## tetragonal Co4Ni4Pt5 in I4/m
r²SCAN results
NN Co–Pt separation: 2.49 Å
Ni–Ni nearest-neighbor distance: 2.49 Å

## cubic CuAu in Pm-3m
r²SCAN results
NN Cu–Au separation: 2.66 Å

## Na3BiSc2Te6 in C2/m
r2SCAN+rVV10 results
NN Sc–Te separation: 2.95 Å
NN Bi–Te separation: 3.10 Å
NN Na–Te separation: 3.13 Å

## monoclinic Sc8FeGa2 in C2/m
r²SCAN results
NN Sc–Fe separation: 2.49 Å
NN Sc–Ga separation: 2.82 Å

## KSrCoH6 in F-43m
r²SCAN results
NN Co–H separation: 1.55 Å
NN K–H separation: 2.69 Å
NN Sr–H separation: 2.69 Å

## monoclinic ZrSiAs2 in Pm
r²SCAN results
NN Si–As separation: 2.34 Å
NN Zr–Si separation: 2.81 Å

## hexagonal Co2AsTe2 in P63/mmc
r2SCAN+rVV10 results
Co–Co nearest-neighbor distance: 2.43 Å
NN Co–As separation: 2.44 Å
NN Co–Te separation: 2.51 Å

## monoclinic Ba8Au2In in C2/m
r²SCAN results
NN Ba–Au separation: 3.30 Å
NN Ba–In separation: 3.75 Å

## tetragonal K4NaCuO2S in P4/mmm
r2SCAN+rVV10 results
NN Cu–O separation: 1.78 Å
NN Na–O separation: 2.21 Å
NN K–O separation: 2.65 Å
NN K–S separation: 3.28 Å

## triclinic Sr4PdIr2O9 in P1
r²SCAN results
NN Ir–O separation: 1.93 Å
NN Pd–O separation: 2.03 Å
NN Sr–O separation: 2.41 Å

## rhombohedral Rb4Hg3F12 in R-3m
r²SCAN results
NN Hg–F separation: 2.13 Å
NN Rb–F separation: 2.79 Å

## Th2Ru2Pb in Cmmm
r²SCAN results
NN Ru–Pb separation: 2.80 Å
NN Th–Ru separation: 2.80 Å